First-principles data

## Ta (space group Im-3m)
DFT-LDA results
N(E) within ~0.2 eV of E_F: 1.274 states/eV per atom
average Fermi velocity: 6.367 10⁵ m/s
arithmetic mean of the Voigt and Reuss shear moduli: 71.65 GPa
VRH-averaged elastic modulus E: 193.9 GPa
stiffness matrix element C11: 308.7 GPa
stiffness matrix element C12: 176.1 GPa
experiment: shear modulus 68.65 GPa, Young's modulus 186.33 GPa (bcc), C11 261 GPa (bcc), C12 157.4 GPa (single crystal, 298 K)